DFT results

Formula, Symmetry, System, Method, Result
Ga3Rh4Zr, "R-3m, #166", (0001) in-plane biaxial strain of -2%, WC, electronic density of states near the Fermi level (within about 0.2 eV) 0.524 states/eV per atom
Co4FeNi, "P6/mmm, #191", -, r²SCAN, electronic density of states near the Fermi level (within about 0.2 eV) 0.754 states/eV per atom; spin polarization around the Fermi energy -62.40 %; maximum local spin moment 2.991 Bohr magnetons; orbital magnetic moment of the most magnetic element 0.054 Bohr magnetons